DFT results

Y2ZrAl6 (space group #191), on the lattice of Sc2ZrAl6 / MS0 / N(E) within ~0.2 eV of EF: 0.288 states/eV per atom
Sc2WC2 (space group C2/c) / DFT-PBEsol / N(E) within ~0.2 eV of EF: 0.468 states/eV per atom / VRH shear modulus G: 111.8 GPa / Young's modulus (Voigt–Reuss–Hill average): 272.2 GPa / VRH Poisson's ratio: 0.217 / polycrystalline longitudinal elastic wave velocity vl: 6.538 km s⁻¹ / vt (polycrystal): 3.931 km s⁻¹